InGa2AlO6 (Cm), +0.8% biaxial strain in the (001) plane | DFT (PBEsol) | E_strain 1.170 meV/atom | mean in-plane normal stress in the tension-positive convention 2.407 GPa
FeNiB₂ (P2₁/m, no. 11), +1.6% strain along the [001] axis, no transverse cell relaxation | PET-OMat-S (machine-learned potential) | E_strain 2.196 meV/atom | applied uniaxial stress (σ > 0 for tension) 5.459 GPa
ZrTaCoSi2 (I-4m2), -2% biaxial strain in the (001) plane | PET-OMat-S (machine-learned potential) | E_strain 12.51 meV/atom | mean in-plane normal stress in the tension-positive convention -6.729 GPa
lanthanum yttrium oxide (P3m1, no. 156), biaxially strained by +3% in the (0001) plane | DFT (PBE) | E_strain 19.34 meV/atom | mean in-plane normal stress in the tension-positive convention 6.519 GPa